DFT results

When the gas-phase reaction ZnMeF → ZnMe + F is calculated with PBE0-D3(BJ), the initial-state Zn-F bond length for the ligand that is lost is 1.741 Å, the total Mayer-Wiberg bond order to the leaving ligand is 0.31, the relaxed force constant of the dissociating bond is 387 N/m, the q_Bader(leaving ligand) in the reactant is -0.73 e and the vertical bond dissociation energy, electronic energy only is 534 kJ/mol.